Calculated properties

| crystal | space group | case | theory | remark | result | measured |
|---|---|---|---|---|---|---|
| rock-salt NaBr | Fm-3m | - | r2SCAN meta-GGA | doubtful: it includes the strain energy of another functional's geometry | ΔH_f -1.91 eV atom⁻¹ | formation enthalpy -361 kJ/mol (cubic, 298 K) |
| Ta2Nb2CN3 | C2/m | - | DFT (PBEsol) | - | ΔH_f -1.16 eV atom⁻¹ | - |
| indium gallium selenide InGaSe2 | Cm, #8 | - | MACE-MPA-0+D3(BJ) (machine-learned potential) | doubtful: it relaxed to a cell whose proportions differ from the given one's by over 8% | volume per atom 25.6 Å³ per atom | - |
| tungsten molybdenum rhenium selenide WMo2ReSe8 | Pmm2, #25 | - | DFT-LDA | - | DOS within ~0.4 eV of E_F 0.227 states/eV per atom | - |
| B2 AuMg | Pm-3m | (110) surface, 9.2 Å film | DFT (PBEsol) | - | average nearest-neighbor distance 2.790 Å; slab thickness between the outermost nuclei 7.042 Å; smallest interatomic separation 2.759 Å | - |
| rock-salt SrS | Fm-3m | (001) surface, 17.9 Å film | PW91 | - | ionization potential 4.59 eV | - |
| Ti4C3N | R-3m, #166 | - | DFT (PBEsol) | - | ΔH_f -1.20 eV atom⁻¹ | - |
| magnesium zinc oxide MgZnO2 | R-3m, #166 | neutral Mg vacancy (V_Mg), 32-atom supercell | DFT (PBE) | - | average outward displacement of the defect's nearest neighbors 0.139 Å; maximum change in position of a host atom 0.168 Å | - |
| trigonal LiNbO3 (11-20) | - | 5.2 Å thick layer | HSE06@PBE | - | computed min. direct gap 5.304 eV | bulk LiNbO3 (R3c): smallest direct gap 3.8 eV (single crystal, optical absorption) |
| W2MoGe2Si4 (010) | Imm2, #44 | 14.7 Å thick layer | DFT (PBE) | - | E_surf 2.17 J/m^2 | - |
| potassium chromium oxide KCrO2 | C2/m, #12 | neutral interstitial H (H_i), 32-atom supercell | mBJ | - | total spin moment per cell 1 μ_B; maximum site-projected spin moment 2.730 μ_B | - |
| barium strontium tin oxide Ba2SrSn3O9 | P-3m1, #164 | - | DFT (PBE) | - | volume per atom 14.4 Å³ per atom | - |
| TiTaSi4 | F222 | Zr substituting for Ta, 25% Zr | DFT (PBEsol) | - | a-axis length 4.818 Å; cell length b 8.276 Å; c-axis length 8.604 Å; ⟨d⟩ from the doped site to its 10 NNs 2.724 Å; relative change in volume per atom 1.629 % | - |
| TaNbO5 | Pmc21 | - | DFT (PBE) | - | volume per atom 17.9 Å³ per atom | - |
| hafnium selenide HfSe2 | P6_3/mmc, #194 | - | PBE+D3(BJ) | - | volume per atom 24.3 Å³ per atom | - |
| Ge-I (110) | - | 10.0-Å-thick slab passivated with hydrogen | DFT (PBE) | - | excess energy per unit surface area vs. the bulk and free H2 molecules 0.357 J/m^2 | - |